Computed values

AlRu4Hf3 (space group R-3m), hafnium-site tungsten (W_{Hf}) (14-fold site), 1 out of 12 by DFT-HSE06 -> substitution energy E_sub 1.22 eV
VTa2O6 (space group P4_2/mnm), tantalum-site lutetium (Lu_{Ta}), 1 out of 8 by DFT-HSE06 (remark: not the ground state; doubtful: it includes the strain energy of another functional's geometry) -> substitution energy E_sub -1.42 eV
AgTa8 (space group I4/mmm), silver-site indium (In_{Ag}), 1 out of 5 by N12 (remark: doubtful: it includes the strain energy of another functional's geometry) -> substitution energy E_sub -0.58 eV
AlGaPdRu (space group Pmmm), gallium-site mercury (Hg_{Ga}), 1 out of 8 by rev-vdW-DF2 (remark: doubtful: it includes the strain energy of another functional's geometry) -> substitution energy E_sub 1.70 eV
chalcopyrite InAgTe2, silver-site cadmium (Cd_{Ag}), 1 out of 8 by SOGGA -> substitution energy E_sub 0.23 eV
Al3Ag4 (space group I4mm), aluminum-site silicon (Si_{Al}) (site 1 of 3), 1 out of 15 by mBEEF (remark: doubtful: it includes the strain energy of another functional's geometry) -> substitution energy E_sub 0.89 eV
CuAgLa2 (space group Pmn2_1), silver-site platinum (Pt_{Ag}), 1 out of 8 by SG4 (remark: doubtful: it includes the strain energy of another functional's geometry) -> substitution energy E_sub -1.93 eV
CaPd3Si2 (space group Imm2), Ge substituting for Si (site 2 of 2), 1 in 12 by MACE-MPA-0 (machine-learned potential) -> substitution energy E_sub 0.28 eV
V3C (space group Cmcm), O substituting for C, 1 in 6 by DFT-PBEsol -> substitution energy E_sub -1.60 eV
Al3Cu2NiScY2 (space group Amm2), copper-site cadmium (Cd_{Cu}), 1 out of 8 by PET-OMAD-S (machine-learned potential) -> substitution energy E_sub 0.27 eV
CoTiSi (space group P31m), titanium-site lutetium (Lu_{Ti}), 1 out of 9 by DFT-r2SCAN -> substitution energy E_sub 0.81 eV
SnCaNa2Br6 (space group R3), sodium-site mercury (Hg_{Na}) (site 2 of 2), 1 out of 6 by DFT-HSE06 (remark: doubtful: it includes the strain energy of another functional's geometry) -> substitution energy E_sub 3.44 eV